Computed values

| compound | case | theory | remark | O 1s binding energy shift without final-state effects, relative to the O average in the defect-free film [eV] | O 1s binding energy shift in the initial-state approximation, relative to the same atom without the defect [eV] |
|---|---|---|---|---|---|
| amorphous InGaZnO4 (cooled at 270 K/ps) | O atom (bonded to 2 In, 1 Ga and 1 Zn; 3.70 Å from the defect) at interstitial H (charge -1; as H on metal; nearest metals Ga at 1.6 Å, Zn at 2.3 Å, Zn at 2.5 Å, In at 3.1 Å and Ga at 3.1 Å) | r2SCAN | not checked against measurements; a learned potential made the glass; usually not the lowest form at this charge; without the cell's charged background, about 0.2 eV higher per unit of positive charge; with the core hole its sign may differ | -0.28 | -0.18 |